Computed values

Compound & Symmetry & System & Functional & Remark & Result & lab value \\
\hline
ordered Ba3Mg0.5Zn0.5O4 & R32, No. 155 & - & HISS+SOC & - & volume 18.5 Å³ per atom & - \\
Nb2VSi2 & P4/mbm & - & SevenNet-0 (machine-learned potential) & - & elastic constant C44 70.11 GPa; Poisson's ratio (Hill average) 0.384; longitudinal speed of sound in a polycrystal 6.041 km/s; transverse speed of sound in a polycrystal 2.621 km/s; elastic Debye temperature 356.2 K & - \\
Cu8Al & I4/mmm & - & r2SCAN & - & formation energy -0.09 eV per atom & - \\
L10 IrTa & - & - & RPA@r²SCAN & - & formation energy -0.63 eV per atom & - \\
TiCu3Al4 & P4/mmm & - & rVV10 & - & density of states within about 0.2 eV of the Fermi level 0.445 states/eV per atom & - \\
Zn2SiGeSe6 & R3 & +0.75% uniaxial strain along [0001] & HSE06+D3(BJ) & - & theoretical band gap 1.03 eV & - \\
Mg2Ga3AlO8 & R3m & -2.25% biaxial strain in the (0001) plane & r2SCAN & without LO-TO splitting & highest zone-center phonon frequency 767 cm⁻¹ & - \\
Sc2GaAlN4 & P3m1 & - & r2SCAN & - & mean electron effective mass 0.30 electron masses & - \\
In2GaBSbP3 & Pmm2 & - & HSE06 & - & hole mass (harmonic mean over directions) 0.220 m_e; energy of mixing from In2GaBSb4 and In2GaBP4 in the Pmm2 structure 0.325 meV/atom & - \\
cubic zinc sulphide & - & - & LC-ωPBE & - & theoretical band gap 8.24 eV & band gap = 3.6 eV (β, 0 K) \\
TiHfMoC3 & Imm2 & - & AM05 & - & theoretical band gap 0.00 eV & - \\
Sn4HfS3Se7 & P3m1, No. 156 & - & r²SCAN+D3(BJ) & - & formation energy -0.70 eV per atom & - \\